Calculations on La2Pd3 (Immm) with HSE06 yield an electronic density of states near the Fermi level (within about 0.2 eV) of 0.545 states/eV per atom. Calculations on MgTi2C (R3m) with rMS-RPBEl yield an electronic density of states near the Fermi level (within about 0.2 eV) of 0.658 states/eV per atom and an average electron speed at the Fermi level of 2.971 10⁵ m/s.